Simulation summary

Within r2SCAN+D3(BJ), a 2D sheet of orthorhombic ScTe3 (Cmcm) (2-layer slab) (remark: doubtful) is found to have a cleavage energy of 0.37 J/m².
Within BEEF-vdW, a sheet of SrGe2P2 (R-3m) (1 layer) is found to have a cleavage energy of 0.38 J/m².
Within r2SCAN+D3(BJ), a sheet of TlOCl (Pmmn) (1 layer) is found to have a cleavage energy of 0.21 J/m².
Within r2SCAN+D3(BJ), a 2D sheet of rhombohedral TiSTe (R-3m) (3-layer slab) is found to have a cleavage energy of 0.41 J/m².